Q: What does r2SCAN on HSE06 geometries give for Ge on La's site next to a vacancy of La in hexagonal La2O3 (space group P-3m1) (charge -1, spin 1/2, about C1 symmetry, nucleus: Ge with 4 O at 1.76 to 1.79 Å, part of the defect, 3.37 Å from the atom with the most spin) (remark: this charge is never the stable one)?
A: The CQ(⁷³Ge) is -18.5 MHz and the net spin within the atom's Voronoi cell is -0.002 electrons.

Q: What does r2SCAN on HSE06 geometries give for Li on Zn's site next to W on In's site in InGaZnO4 (space group P2/m) (Ga and Zn ordered in rows, charge 0, spin 1, on the In site with 6 O at a mean 2.19 Å, about C1 symmetry, nucleus: Ga with 5 O at 1.84 to 2.17 Å, 3.59 Å from the atom with the most spin) (remark: sensitive to the k-mesh; rough, as it's sensitive to the k-mesh; the isotropic part lacks core polarization; in a test radical the isotropic part was over 25% off the all-electron value)?
A: The gallium-69 contact hyperfine constant is 14.1 MHz and the anisotropic part (A∥ − a_iso)/2 of the ⁶⁹Ga hyperfine interaction is 0.68 MHz.

Task: estimate the r2SCAN with HSE06 band edges + a polaron self-interaction correction result for an arsenic substitutional on sulfur (As_{S}) in ordered ZnSe0.25S0.75 (space group P-43m, No. 215) (an ordered alloy) (remark: may be too deep; the host's gap may be too narrow; this method missed its lab check).
Answer: acceptor ionization energy (0/1−) 1.11 eV and transition level ε(0/1−) measured down from the CBM 1.92 eV

Q: What does r2SCAN+rVV10 give for a (100)-oriented freestanding β-Ga2O3 (C2/m) film 6 cation layers thick (indexed on a 12.2 × 3.0 × 5.8 Å cell, 2×1 cell, bare, doped with 2 N for O and 1 O vacancy per 35 Å² cell, dopants in the second cation layer) (remark: not checked against measurements)?
A: The N solution energy E_sol (NH3 as source, H2O as by-product) is 2.770 eV per N and the change in vacuum-level offset upon doping (face nearer the dopants minus far face) is -1.19 eV.

Q: What does r2SCAN-D4/SMD//B3LYP-D4 with 12 explicit outer waters give for the conversion of [Ge(C2O4)(OH)3(H2O)]⁻ by C2H2O4 into [Ge(C2O4)2(OH)(H2O)]⁻ plus 2 H2O in aqueous solution (ligand, in any protonation state: oxalate) (remark: not checked against measurements, and ωB97M-V/SMD's mean absolute error on binding constants is 2.5 log units)?
A: The base-10 logarithm of the equilibrium constant at 25 °C is 3.8.

Task: estimate the HISS result for V_Si near the interface of HfO2/SiO2 on Si(110) (2.8 Å into the Si from interface 1, the upper (110) face of Si against SiO2, at a site bonded to 4 Si, Fermi level at the VBM of Si, against Si) (remark: one site in one model; includes a wider rearrangement of the stack; not converged with the cell's size; not checked against measurements).
Answer: formation energy, charge state +2 2.69 eV

Task: estimate the RPBE//rev-vdW-DF2 result for the reaction Ni(tmeda)(C2H5)Cl* → Ni(tmeda)Cl* + C2H5* on Al-terminated Ni2Al3(10-11) (tmeda: tetramethylethylenediamine) (remark: this method puts whole depositions too far uphill; a bond is so stretched that an adsorbate may be little more than its pieces; a pose with a barely broken bond is lower).
Answer: reaction energy E_rxn, non-interacting separate adsorbates -1.47 eV

Task: estimate the PBEsol result for wurtzite-structure ZnS with 33.3% of its cation sites occupied by Ca (stress-free, one quasi-random Zn32Ca16S48 cell) (remark: not checked against measurements).
Answer: static k value perpendicular to the c-axis at fixed strain 10.58, static dielectric constant along c at fixed strain 11.35, high-frequency dielectric constant perpendicular to the c axis 5.44 and high-frequency dielectric constant parallel to the c axis 5.57

Q: What does r2SCAN give for S on As's site next to a vacancy of In in CuAu-I ordered InGaAs2 (space group P-4m2) (In and Ga in alternate (001) planes (the real alloy is mostly random), charge -2, Cs symmetry, local vibrational mode: the only one) (remark: may lie within the host's longitudinal optical band)?
A: The fraction of the mode's kinetic energy localized on the defect's S atom is 0.72, the mode KE fraction on one Ga at 2.41 Å from defect S (higher of 2 values) is 0.05, the mode KE fraction on one Ga at 2.41 Å from defect S (lower of 2 values) is 0.05, the fractional contribution to the kinetic energy of the mode from one indium atom located 2.58 Å from the defect sulfur is 0.04 and the angle between the c axis and the displacement of the defect S atom is 32 deg.

Q: What does LAK on r2SCAN geometries give for an In atom (bonded to 5 O; to 6 O without the defect; 2.18 Å from the defect) at an O vacancy (charge 0; the missing O was bonded to 4 In; nearest metals In at 1.8 Å, In at 1.9 Å, In at 2.2 Å, In at 2.9 Å and In at 3.5 Å) in amorphous In2O3 (a-In2O3) (remark: such values missed their lab check, which had only other elements; a learned potential made the glass; it may ionize in a larger cell)?
A: The QCC C_Q for In-115 is -196 MHz.

Q: What does harmonic transition-state theory on r2SCAN+rVV10//rev-vdW-DF2 give for the reaction Rh(C2H4)2(acac)* → Rh(CH3C(O)CHC(CH2)O)(C2H4)2* + H* on Rh(100) (acac: acetylacetonate) (remark: the same calculation in rev-vdW-DF2 missed its lab check on barriers)?
A: The lg(k_fwd/s⁻¹) at 200 °C is 8.8, the lg(k_fwd/s⁻¹) at 300 °C is 9.4, the lg(k_fwd/s⁻¹) at 400 °C is 9.9, the log10(k_rev/s⁻¹) at 300 °C, per site at unit coverages is 1.6 and the log10 of the fraction of gas-phase collisions with the surface that lead to reaction at 300 °C is 0.0.

Q: What does r2SCAN-D4/SMD//B3LYP-D4 with no outer waters give for the aqueous conversion of [Ge(H3SiO4)2(OH)4]²⁻ (octahedral, singlet, ligand bound by 2 O, protonated at O ×6) to [Ge(H2SiO4)(H3SiO4)(OH)3]²⁻ (trigonal bipyramidal, singlet, ligand bound by 2 O, protonated at O ×5) (balanced by liquid water; ligand, in any protonation state: silicate) (remark: not checked against measurements)?
A: The standard Gibbs energy change at 25 °C is 0.5 kJ mol⁻¹.